Calculated properties

* Si₂CGe in No. 25, neutral Ge vacancy (site 3 of 3), 48-atom cell, μ_i = μ_i(pure element): r2SCAN meta-GGA formation energy 0.31 eV
* Y₈CP₃S₄ in No. 166, neutral Y vacancy (next to 3 P and 3 S), 32-atom cell, μ_i = μ_i(pure element): r2SCAN meta-GGA formation energy 3.39 eV
* Ag₂AuSn in No. 123, neutral Sn antisite on the Au site, 32-atom cell, μ_i = μ_i(pure element): r2SCAN meta-GGA formation energy 0.79 eV
* Pt7Ag in Fm-3m, neutral Pt vacancy (next to 12 Pt), 32-atom cell, Ag-rich: SevenNet-0 (machine-learned potential) formation energy 1.27 eV